DFT results

activated complex in the gas-phase protolytic reaction between Hf(CH3O)4 and PH3 that yields Hf(CH3O)3(PH2) and CH3OH, on the singlet surface by ωB97X-D3(BJ) => imaginary frequency magnitude 1050 cm^-1, sum of Hirshfeld charges on the atoms of the first reactant 0.06 e
transition state of the gas-phase ligand exchange Rh(acac)(cod) + SiCl4 → Rh(cod)Cl + SiCl3OC(CH3)(CHC(CH3)(O)), singlet path, step 1 of 2; acac: acetylacetonate, cod: 1,5-cyclooctadiene by ωB97X-D3(BJ) => imaginary frequency magnitude 141 cm^-1, sum of Hirshfeld charges on the atoms of the first reactant 0.12 e
transition state of the gas-phase reaction Si(CH3)2(N(CH3)2)2 + Si(NH2)(OSiH3)3 → Si(CH3)2(NH2)(N(CH3)2) + Si(OSiH3)3(N(CH3)2), singlet path; second reactant: a molecular model of an amino group on oxide; surface modeled: silicon oxynitride by ωB97X-D3(BJ) => imaginary frequency magnitude 71 cm^-1, sum of Hirshfeld charges on the atoms of the first reactant 0.16 e
the transition state of the gas-phase protolysis BI2CH3 + HI → BI3 + CH4, singlet path by ωB97X-D3(BJ) => imaginary frequency magnitude 885 cm^-1, r(B–H) for the extra bond linking the two reactants 1.40 angstrom, B-H Mayer bond order (extra bond between the reactants) 0.26, sum of Hirshfeld charges on the atoms of the first reactant -0.09 e
first transition state for Ta-O bond cleavage by F⁻ in the Ta2O5 cluster model TaO(OH)2-OTaO(OH)2 in water, 3 further explicit waters, etchant at 1 mol/L, a path on which the metal first binds the new group; at this point: Ta-F forms by B3LYP-D4/C-PCM => imaginary frequency magnitude 65 cm^-1
transition state for the gas-phase abstraction reaction Zn(CH3)2 + O → Zn(CH2)(CH3) + OH, triplet channel by ωB97X-D3(BJ) => imaginary frequency magnitude 1530 cm^-1, r(Zn–O) for the extra bond linking the two reactants 1.82 angstrom, Zn-O Mayer bond order (extra bond between the reactants) 0.88, r(C–O) for the extra bond linking the two reactants 2.40 angstrom, C-O Mayer bond order (extra bond between the reactants) 0.14, sum of Hirshfeld charges on the atoms of the first reactant 0.38 e
first transition state in the aqueous cleavage of the Zr-N bond of Zr(OH)3-NH2 (a cluster model of the oxidised surface of a nitride of Zr) by F⁻, 3 further explicit waters, etchant at 1 mol/L, a path on which the metal first binds the new group; at this point: Zr-F forms by B3LYP-D4/C-PCM => imaginary frequency magnitude 92 cm^-1, forming bond–leaving group bond angle 65 degrees
transition state of the gas-phase oxidative addition CoCp(CO) + HBr → CoHCpBr(CO), triplet channel by ωB97X-D3(BJ) => imaginary frequency magnitude 440 cm^-1, sum of Hirshfeld charges on the atoms of the first reactant 0.18 e, net unpaired spin population on the atoms from the first reactant 2.02
the first transition state in the aqueous cleavage of the Zr-N bond of Zr(OH)3-NH2 (a cluster model of the oxidised surface of a nitride of Zr) by H3PO4, 3 further explicit waters, etchant at 1 mol/L, a path on which the metal first binds the new group; at this point: Zr-O forms by B3LYP-D4/C-PCM => imaginary frequency magnitude 101 cm^-1, forming bond–leaving group bond angle 128 degrees
transition state of the gas-phase ligand exchange Cu(dmap)2 + SiH2Cl2 → CuH(dmap) + SiHCl2OCH(CH2N(CH3)2)(CH3), doublet path, step 1 of 2; dmap: 1-dimethylamino-2-propoxide by ωB97X-D3(BJ) => imaginary frequency magnitude 87 cm^-1, r(Cu–Si) for the extra bond linking the two reactants 2.62 angstrom, Cu-Si Mayer bond order (extra bond between the reactants) 0.18, r(Cu–Cl) for the extra bond linking the two reactants 2.34 angstrom, Cu-Cl Mayer bond order (extra bond between the reactants) 0.55, sum of Hirshfeld charges on the atoms of the first reactant 0.51 e
transition state for the gas-phase abstraction reaction Ga(C2H5)3 + Br → Ga(CH3CH)(C2H5)2 + HBr, on the S = 1/2 spin surface by ωB97X-D3(BJ) => imaginary frequency magnitude 128 cm^-1, r(Ga–Br) for the extra bond linking the two reactants 3.00 angstrom, Ga-Br Mayer bond order (extra bond between the reactants) 0.16, sum of Hirshfeld charges on the atoms of the first reactant -0.03 e, net unpaired spin population on the atoms from the first reactant 0.97
transition state of the gas-phase reaction RuCp2 + Si(OH)(OSiH3)3 → RuCp(OH) + Si(OSiH3)3(cyclo[CHCHCHCHCH]), singlet path, step 1 of 2; second reactant: a molecular model of a lone silanol; surface modeled: silica by ωB97X-D3(BJ) (remark: another of the model's groups binds in the highest saddle, which may lie too low) => imaginary frequency magnitude 163 cm^-1, sum of Hirshfeld charges on the atoms of the first reactant 0.22 e